Calculated properties

| Crystal | Functional | Remark | Result |
|---|---|---|---|
| TiAl3(101) on MnF2(101) | r²SCAN+rVV10 with HSE06 band edges | this method failed a lab check: a barrier's change between two metals on one substrate | electron barrier 1.99 eV; hole barrier 2.83 eV |
| Zr(0001)/LaYO3(100) | r²SCAN+rVV10 | - | shortest distance across 2.06 Å; interface dipole 2.59 eV |